We ran DFT (PBEsol) on the band of the Si-H stretch of SiH bonded to three Si (2 modes per cell) at the reacting site after the step Si-H* + Si(nPr)Cl3 → Si-Si(nPr)Cl2* + HCl on Si(100)-(2×1):H with one H bonded to each Si of every dimer (1.2 nm² cell) (remark: not checked against measurements; the product may have lower forms) and found that its absolute IR intensity A per cell (E-field perpendicular to the surface) is 14 km/mol.
We ran r²SCAN+rVV10 on the band of the Hf-N stretch of N bonded to two C and Hf (mixed with the rock of CH3 bonded to C; the higher in wavenumber of 2 such; one mode per cell) at the reacting site after the step Ge-H* + Hf(NEtMe)4 → Ge-Hf(NEtMe)3* + HNEtMe on Ge(100)-(2×1):H with one H bonded to each Ge of every dimer (1.3 nm² cell) (remark: not checked against measurements; this method's intensities are noisy on Si and Ge, and weak ones by twofold or more; the product may have lower forms) and found that its absolute IR intensity A per cell (E-field perpendicular to the surface) is 7.8 km/mol.
We ran rev-vdW-DF2 on the band of the bend of OH bonded to Si (the 3rd highest in wavenumber of 4 such; one mode per cell) at the reacting site after the step O-H* + O-MoCl4* → (O)2MoCl3* + HCl (earlier: MoCl5 binds at O-H and loses Cl as HCl) on amorphous SiO2 with 4.1 OH per nm² (1.5 nm² cell) (remark: not checked against measurements; one small patch, and a learned potential made the glass; the product may have lower forms) and found that its absolute IR intensity A per cell (E-field perpendicular to the surface) is 20 km/mol.
When the band of the rock of CH3 bonded to N (the 2nd highest in wavenumber of 4 such; one mode per cell) at the reacting site after the step N-H* + SiMe2(NMe2)2 → N-SiMe2(NMe2)* + HNMe2 on β-Si3N4(0001) with 6.0 NH2 and 6.0 NH per nm² (1.5 nm² cell) is calculated with r²SCAN+rVV10 (remark: not checked against measurements; the product may have lower forms), the absolute IR intensity A per cell (E-field perpendicular to the surface) is 1.6 km/mol.